DFT results

monoclinic Mg$_2$C$_3$ in C2/m, no. 12, holes by r2SCAN + spin-orbit coupling -> maximum PF/τ at 300 K with a Seebeck coefficient of at least 100 μV/K in magnitude 9.4 ×10¹⁰ W/(m K² s)
orthorhombic Sr$_2$ZnZrS$_5$ in Cmc2$_1$, no. 36, conduction electrons by HSE06 + spin-orbit coupling -> highest power factor normalised by the relaxation time at 300 K 7.6 ×10¹⁰ W/(m K² s), highest power factor normalised by the relaxation time at 600 K 16 ×10¹⁰ W/(m K² s), highest power factor normalised by the relaxation time at 900 K 22 ×10¹⁰ W/(m K² s)
BaMg2Ge2 in I4/mmm, electrons by HSE06 + spin-orbit coupling -> highest power factor normalised by the relaxation time at 300 K 5.8 ×10¹⁰ W/(m K² s), highest power factor normalised by the relaxation time at 600 K 27 ×10¹⁰ W/(m K² s), highest power factor normalised by the relaxation time at 900 K 50 ×10¹⁰ W/(m K² s)
cubic In$_7$RhGeO$_8$ in F$\bar{4}$3m, no. 216, conduction electrons by HSE06 + spin-orbit coupling -> highest power factor normalised by the relaxation time at 300 K 1.8 ×10¹⁰ W/(m K² s), highest power factor normalised by the relaxation time at 600 K 4.9 ×10¹⁰ W/(m K² s), highest power factor normalised by the relaxation time at 900 K 8.8 ×10¹⁰ W/(m K² s)